DFT results

compound  space group  case  method  formation enthalpy [eV]
chalcopyrite CdSiAs2  I-42d  neutral Cd vacancy, Cd-rich  r2SCAN+rVV10  2.2
tetragonal Nd<sub>4</sub>Pt<sub>3</sub>Ga<sub>16</sub>  P4/mmm  Va<sub>Ga</sub><sup>0</sup> center, Ga-rich regime  r2SCAN  0.6
orthorhombic Cu<sub>2</sub>CdSnTe<sub>2</sub>Se<sub>2</sub>  Fmm2  Va<sub>Se</sub><sup>0</sup> center, Se-rich regime  r2SCAN+rVV10  2.1
trigonal Y<sub>2</sub>ScN<sub>3</sub>  P-3m1  Va<sub>N</sub><sup>0</sup> center, N-rich regime  r2SCAN  2.7
tetragonal perovskite barium titanate  -  Va<sub>O</sub><sup>0</sup> center, O-rich regime  r2SCAN  5.2
rhombohedral Sb<sub>2</sub>TeSe<sub>2</sub>  R-3m  Va<sub>Sb</sub><sup>0</sup> center, Sb-rich regime  r2SCAN+rVV10  1.0
Hf2Ti2N3  C2/m  neutral N vacancy, N-rich  r2SCAN  3.9
TlGe3SbTe5  R3m  neutral Te vacancy, Te-rich  r2SCAN+rVV10  1.4
tetragonal CaRh<sub>2</sub>Sn<sub>2</sub>  P4/nmm  Va<sub>Ca</sub><sup>0</sup> center, Ca-rich regime  r2SCAN  3.3
Cu2C3S3  P-1  neutral Cu vacancy, Cu-rich  r2SCAN  0.2
monoclinic YZr<sub>5</sub>N<sub>4</sub>  C2/m  Va<sub>N</sub><sup>0</sup> center, N-rich regime  r2SCAN  4.2
orthorhombic La<sub>2</sub>ZrSe<sub>5</sub>  Pnma  Va<sub>La</sub><sup>0</sup> center, La-rich regime  r2SCAN  7.3